First-principles data

HSE06 predicts that CrMnSb$_{2}$O$_{8}$ in No. 65 (remark: not the ground state) has a largest spin moment on one atom of 3.543 μB.
r²SCAN gives V substituting for Hf in Hf2MoO6 in C2/m (12.5% V) (remark: doubtful) a largest spin moment on one atom of 1.663 μB.
r²SCAN gives Re substituting for Ag in delafossite AgInO2 in R-3m (1 in 7) (remark: doubtful: differences from other cells or methods may come from unequal k-meshes, smearings or other settings) a largest spin moment on one atom of 2.281 μB.
r2SCAN+rVV10 predicts that langasite-type Pb$_{3}$Mn$_{3}$P$_{2}$TeO$_{14}$ (remark: not the ground state) has a largest spin moment on one atom of 4.232 μB.
r2SCAN+rVV10 predicts that the (010) surface of FeBi2F8 in C2/m (11.0 Å film) has a largest spin moment on one atom of 3.554 μB.
PBEsol predicts that Rb$_{6}$Ag$_{3}$Cr$_{3}$SeCl$_{17}$ in No. 1 has a largest spin moment on one atom of 2.775 μB.
HSE06 gives Ba$_{2}$RuFeO$_{6}$ in No. 225 (remark: not the ground state) a largest spin moment on one atom of 4.168 μB.
HSE06 predicts that a K$_{3}$NiO$_{2}$(100) slab in No. 136 (12.0 Å slab) has a largest spin moment on one atom of 0.936 μB.
LDA gives Mg8Cd8S4AsTe11 in C2 (remark: doubtful: the moment doesn't fit the electron count, so bands are partly filled on this k-mesh) a largest spin moment on one atom of 0.555 μB.
DSH gives the Ga$_{\mathrm{Mg}}$ defect in cubic magnesium germanide (site fraction 1/32) a largest spin moment on one atom of 0.034 μB.
HSE06 gives the (11-20) surface of KUF6 in R-3 (11.5 Å film) a largest spin moment on one atom of 0.853 μB.
r2SCAN+D3(BJ)-ATM gives a NaLiCuF$_{6}$(11-20) slab in No. 149 (5.0 Å slab) a largest spin moment on one atom of 0.545 μB.
HSE06 gives a SrCoAsO$_{6}$(11-20) slab in No. 149 (9.7 Å slab) a largest spin moment on one atom of 1.444 μB.
r²SCAN predicts that O substituting for C in Y2MnAuC in P4/mmm (1 in 6) (remark: doubtful: the result may have an error that comes from the set-up or the analysis) has a largest spin moment on one atom of 3.201 μB.
HSE06 predicts that a VGe$_{2}$O$_{6}$(001) slab in No. 15 (7.8 Å slab) has a largest spin moment on one atom of 1.635 μB.
HSE06 gives a slab cut parallel to the (001) plane of Cr$_{2}$TeO$_{6}$ (around 9 Å in thickness) a largest spin moment on one atom of 2.576 μB.
PBEsol+U+SOC predicts that CsKUBr$_{6}$ in No. 216 has a largest spin moment on one atom of 1.598 μB and a largest orbital moment on one atom, in size of 3.617 μB.
PBEsol predicts that a UTi$_{2}$O$_{6}$(110) slab in No. 12 (13.7 Å slab) has a largest spin moment on one atom of 1.449 μB.
r2SCAN+rVV10 predicts that the Fe$_{\mathrm{W}}$ defect (next to 3 Se and 3 Te) in TaW$_{3}$Se$_{6}$Te$_{2}$ in No. 187 (site fraction 1/9) has a largest spin moment on one atom of 2.814 μB.
r2SCAN+rVV10 predicts that VGaO$_{3}$ in No. 194 has a largest spin moment on one atom of 1.707 μB.
HSE06 gives Nb$_{4}$V$_{3}$C$_{2}$N$_{5}$ in No. 44 a largest spin moment on one atom of 1.568 μB.
PBEsol predicts that the neutral Na$_{\mathrm{Sn}}$ defect in Na$_{10}$SrSn$_{12}$ in No. 217 (cell size N$_{atoms}$ = 46) (remark: doubtful: the result may have an error that comes from the set-up or the analysis) has a largest spin moment on one atom of 0.082 μB.
GAM gives the neutral V$_{\mathrm{F}}$ defect in a sheet of Sc$_{2}$CF$_{2}$ (cell size N$_{atoms}$ = 35) a largest spin moment on one atom of 0.086 μB.
r²SCAN predicts that the (100) surface of YMoO3 in Pnma (8.8 Å film) (remark: not the ground state) has a largest spin moment on one atom of 1.846 μB.